Nb1 Pt3 Rh1(001) (Cmcm, #63), 5.8 Å thin film by r2SCAN -> surface energy 2.5 J/m²
Au3 Pd2 Sn2(010) (C2/m, #12), 8.7 Å thin film by PBEsol -> mean distance to the nearest neighbour 2.720 Å, distance between the film's outermost nuclei 6.861 Å, shortest distance between two atoms 2.615 Å
Ag1 Au2 Cu1 Sn2(001) (Immm, #71), 20.3 Å thin film by r2SCAN -> surface energy 0.7 J/m²
YRuRhSn (F-43m) by r2SCAN -> calculated band gap 0.0 eV
Nb5 Se4 (I4/m, #87) by optB86b-vdW -> density of states within about 0.4 eV of the Fermi level 0.562 states/eV per atom
B1 C5 Ga6 Nb12 (P-31m, #162) by optB86b-vdW (remark: doubtful: it includes the strain energy of another functional's geometry) -> energy of mixing from Nb2GaC and Nb2GaB in the P63/mmc structure -7.269 meV/atom
As1 Au1 Sr1 (P6_3/mmc, #194), Se_{As}, sublattice concentration 1/8 by HSE06 (remark: doubtful: it includes the strain energy of another functional's geometry) -> substitution energy 0.0 eV
Cu2 F6 La1 (C2/m, #12) by r2SCAN+D4 -> density of states within about 0.2 eV of the Fermi level 0.326 states/eV per atom, spin polarisation near the Fermi level -100 %, largest spin moment on one atom 0.433 μB
B1 Bi2 Sc4(001) (I4/mmm, #139), 22.4 Å thin film by PBEsol -> density of states within about 0.2 eV of the Fermi level 0.732 states/eV per atom
Co1 Pt1 Zn2(110) (Fm-3m, #225), 10.4 Å thin film by PBEsol (remark: doubtful) -> work function 4.9 eV
beryllium diphosphide (C2/c, #15), Li_{Be} (site 2 of 2), sublattice concentration 1/8 by HSE06 -> calculated widest gap near the Fermi level 1.017 eV, calculated gap between filled and empty levels 0.000 eV
Fe1 Hf1 Mg1 Sc1(110) (P4mm, #99), 8.6 Å thin film by HSE06 -> density of states within about 0.2 eV of the Fermi level 0.446 states/eV per atom
LaZn4 (Cmcm), (100) surface, 9.4 Å film by PBEsol -> density of states within about 0.2 eV of the Fermi level 0.710 states/eV per atom
YMn2GeSi (I4mm), (100) surface, 7.7 Å film by r2SCAN (remark: doubtful: it includes the strain energy of another functional's geometry) -> surface energy 1.8 J/m²
Mg2 Mn1 O6 Pb1 (R3, #146) by PBEsol0 -> calculated widest gap near the Fermi level 3.444 eV, calculated gap between filled and empty levels 3.444 eV, largest spin moment on one atom 2.793 μB
Hf1 Se2 Te2 Zr1 (P3m1, #156), Te_{Se}^{0} (site 2 of 4), pure-element reservoirs, 48-atom supercell by SevenNet-0 (machine-learned potential) (remark: doubtful: it includes the strain energy of another functional's geometry) -> defect formation energy 0.7 eV